Zr segregated at the Σ5 (210)[001] symmetric tilt grain boundary in bcc Mo, substituting on the most open Mo site, one solute atom per 0.89 nm² | r2SCAN (remark: this method missed its lab check) | energy change on moving the solute from a substitutional site in bulk Mo to the segregation site: -0.75 eV
aluminum segregated at the Mo(110)∥TiN(001) coincidence interface, substituting for Mo 3.2 Å from the interface plane, one solute atom per 0.84 nm², matched at 12:10 surface cells, rotated by 26.2°, TiN strained by -1.9% and -4.1% | r2SCAN (remark: not checked against measurements; an idealized interface, with no sites tried inside the TiN) | energy change on moving the solute from a substitutional site in bulk Mo to the segregation site: 0.03 eV